Simulation summary

reaction Ir(MeCp)(chd)* → Ir(cyclo[C(CH2)CHCHCHCH])(chd)* + H* on Ir(111) precovered with 5.6 NH per nm², 1.61 nm² cell, chd: 1,3-cyclohexadiene / optB88-vdW//rev-vdW-DF2 (remark: the same calculation in rev-vdW-DF2 missed its lab check on clean surfaces' barriers; the layer has a lower arrangement that the search missed; the barrier may be too high, as the path starts above the reactants' lowest state; the search may have missed a lower arrangement of the layer) / activation barrier relative to the adsorbed reactant 1.39 eV / transition-state energy referenced to the vapor-phase reactant 0.19 eV